First-principles data

## HCHO* → HCO* + H* on acac-precovered Rh(111) (1.9 acac/nm²), 1.57 nm² cell, acac: acetylacetonate
rev-vdW-DF2 results
remark: not checked against measurements
reaction energy for separately adsorbed reactants and products: -0.37 eV